Simulation summary

low-cristobalite SiO2(101) (single-silanol coverage: 4.9 nm⁻²), band of the O-H stretch of hydrogen-bonded OH bonded to Si (the higher in wavenumber of 2 such; one mode per cell) at the reacting site after the step O-H* + SiMe3(OEt) → O-SiMe2(OEt)* + CH4, 1.6 nm² cell / rev-vdW-DF2 (remark: not checked against measurements; the product may have lower forms) / IR band intensity per simulation cell (electric field along the surface normal) 200 km/mol